Calculated properties

compound & space group & case & functional & remark & equilibrium activation energy of diffusion by Rh vacancies, from its most stable site (Rh-rich) [eV] & equilibrium activation energy of diffusion by Rh vacancies, from its most stable site (Al-rich) [eV] \\
\hline
RhAl & Pm-3m & dissolved Sb, rich limits set by the pure elements or spontaneous vacancies, ignoring other compounds & PBEsol on r2SCAN geometries & the same calculation in r2SCAN missed its lab check; may not be converged with the cell's size; this route is in doubt & 9.28 & 3.47 \\